First-principles data

rhombohedral KClF2 (R-3m); DFT (r2SCAN); average high-frequency dielectric constant: 2.038; polarization-averaged long-wavelength refractive index: 1.427; refractive index difference n_e − n_o: 0.268
tetragonal Cs2Na2OI2 (I4/mmm); r2SCAN+D3(BJ); average high-frequency dielectric constant: 3.187; polarization-averaged long-wavelength refractive index: 1.785; refractive index difference n_e − n_o: 0.075
cubic Ba2GaTaO6 (Fm-3m); AK13; average high-frequency dielectric constant: 4.380; polarization-averaged long-wavelength refractive index: 2.093; refractive index difference n_e − n_o: 0.000
monoclinic CsMgAuSeS (C2/m); DFT (PBEsol); average high-frequency dielectric constant: 5.184; polarization-averaged long-wavelength refractive index: 2.277